First-principles data

- La2FeO4 (I4/mmm): DFT-LDA density of states within about 0.2 eV of the Fermi level 0.322 states/eV per atom, spin polarisation near the Fermi level -47.21 %, largest spin moment on one atom 2.267 μB
- Ni3Au3Ga2 (Pmmm): DFT (PBEsol) (remark: without LO-TO splitting) highest zone-center phonon frequency 231 cm-1